| compound | symmetry | system | observed | functional | remark | computed band gap [eV] |
|---|---|---|---|---|---|---|
| BaBiCdF | #129 | - | - | HISS+SOC | - | 0.33 |
| GeScSe₃ | #36 | - | - | HSE06 | - | 0.00 |
| Zr3Fe2Cu | P4/mmm | - | - | HSE06 | - | 0.00 |
| Cr₂Mn | - | (0001)-oriented film, parent-cubic {111} orientation, thickness of about 12 Å, with replacement of the outermost chromium by tungsten | - | MS1 | doubtful | 0.00 |
| Ga₈Se₅Te₃ | #8 | two-dimensional structure, number of layers: 2 | - | PBEsol+D3 | - | 1.09 |
| (100) Cu₂HfSi₂ surface | #139 | 3.7 Å thick film | - | r²SCAN | - | 0.00 |
| (110) InPoRb surface | #63 | 8.9 Å thick film | - | HSE06 | - | 0.69 |
| (110) FeNZr₃ surface | #63 | 9.3 Å thick film | - | HSE06 | - | 0.00 |
| Hf₃S₄Se₂ | #157 | two-dimensional structure, number of layers: 3 | - | LDA (VWN) | - | 0.76 |
| (010) Pd₃Pt₄ surface | #71 | 7.8 Å thick film | - | HSE06 | - | 0.00 |
| CaF₆Sn | #225 | - | - | r²SCAN | - | 6.59 |
| CaMgPt2Al | - | (100) film, about 10 Å thick, with Ga for the outermost Al | - | HSE06 | - | 0.00 |
| (110) Al₃Pd₇ surface | #12 | 3.9 Å thick film | - | HSE06 | - | 0.00 |
| Al₅Cu | - | (110)-oriented film, parent-cubic {111} orientation, thickness of about 9 Å, with replacement of the outermost aluminum by indium | - | HSEsol | - | 0.00 |
| silver(I) chloride (AgCl) | #136 | (100) face, 7.1 Å thick film | bulk AgCl (Fm-3m): band gap 3.2 eV (indirect) | PBEsol | - | 1.48 |
| K5AuP2 | R-3m | (11-20) surface, 13.9 Å film | - | PBEsol | - | 0.17 |